Simulation summary

Formula & Case & Functional & Remark & log10 A (s⁻¹), reaction from the adsorbed state, 250 °C & log10 k$_{fwd}$ (k$_{fwd}$ in s⁻¹, adsorbed reactant) at 250 °C \\
\hline
(3 NH$_2$ + 1 NH$_3$) per 4 top Al atoms on AlN(0001) & reaction N-H* + Mo(NtBu)2(NMe2)2 → N-Mo(NtBu)(NHtBu)(NMe2)2* (Mo(NtBu)2(NMe2)2 = bis(tert-butylimido)bis(dimethylamido)molybdenum), 1.00 nm² cell, gas at 10 Pa & transition-state theory on r2SCAN+rVV10 & this method missed its lab check on sticking probabilities; a lower path may exist; crowded by its periodic images; the polar slab has an unscreened field; the saddle may be that of another motion; with estimated vibrations & 8.9 & -10.4 \\